According to a learned potential, on a structure that the potential relaxed and DFT didn't, Al₄Si₄C₇ (space group R3̄m, no. 166) has a volume of the MLFF-optimized structure without DFT optimization of 10.78 Å^3/atom, a MLFF formation energy E_form of the MLFF-optimised structure without DFT re-optimisation of -0.246 eV/atom and a MLIP energy above competing phases (MLIP-relaxed structure, no DFT relaxation) of 76 meV atom⁻¹. According to a learned potential, on a structure that the potential relaxed and DFT didn't, Co₃ZnSb₄O₁₄ (space group P6₃, no. 173) has a volume of the MLFF-optimized structure without DFT optimization of 12.60 Å^3/atom, a MLFF formation energy E_form of the MLFF-optimised structure without DFT re-optimisation of -1.505 eV/atom and a MLIP energy above competing phases (MLIP-relaxed structure, no DFT relaxation) of 127 meV atom⁻¹. According to a learned potential, on a structure that the potential relaxed and DFT didn't, PbPtLi (space group F4̄3m, no. 216) has a volume of the MLFF-optimized structure without DFT optimization of 20.33 Å^3/atom, a MLFF formation energy E_form of the MLFF-optimised structure without DFT re-optimisation of -0.268 eV/atom and a MLIP energy above competing phases (MLIP-relaxed structure, no DFT relaxation) of 107 meV atom⁻¹. At the a learned potential, on a structure that the potential relaxed and DFT didn't level, Al₂B (space group I4/mcm, no. 140) shows a volume of the MLFF-optimized structure without DFT optimization of 12.05 Å^3/atom, a MLFF formation energy E_form of the MLFF-optimised structure without DFT re-optimisation of 0.262 eV/atom and a MLIP energy above competing phases (MLIP-relaxed structure, no DFT relaxation) of 295 meV atom⁻¹. According to a learned potential, on a structure that the potential relaxed and DFT didn't, In₄KGeSb₃ (space group P4̄3m, no. 215) has a volume of the MLFF-optimized structure without DFT optimization of 31.65 Å^3/atom, a MLFF formation energy E_form of the MLFF-optimised structure without DFT re-optimisation of -0.121 eV/atom and a MLIP energy above competing phases (MLIP-relaxed structure, no DFT relaxation) of 112 meV atom⁻¹. According to a learned potential, on a structure that the potential relaxed and DFT didn't, VPd₂Se₂ (space group Ibam, no. 72) has a volume of the MLFF-optimized structure without DFT optimization of 16.46 Å^3/atom, a MLFF formation energy E_form of the MLFF-optimised structure without DFT re-optimisation of -0.444 eV/atom and a MLIP energy above competing phases (MLIP-relaxed structure, no DFT relaxation) of 110 meV atom⁻¹. At the a learned potential, on a structure that the potential relaxed and DFT didn't level, ScMgRbS₃ (space group Cmcm, no. 63) shows a volume of the MLFF-optimized structure without DFT optimization of 24.17 Å^3/atom, a MLFF formation energy E_form of the MLFF-optimised structure without DFT re-optimisation of -1.846 eV/atom and a MLIP energy above competing phases (MLIP-relaxed structure, no DFT relaxation) of 72 meV atom⁻¹. At the a learned potential, on a structure that the potential relaxed and DFT didn't level, AgGe₂P₃ (space group Imm2, no. 44) shows a volume of the MLFF-optimized structure without DFT optimization of 20.52 Å^3/atom, a MLFF formation energy E_form of the MLFF-optimised structure without DFT re-optimisation of 0.023 eV/atom and a MLIP energy above competing phases (MLIP-relaxed structure, no DFT relaxation) of 58 meV atom⁻¹.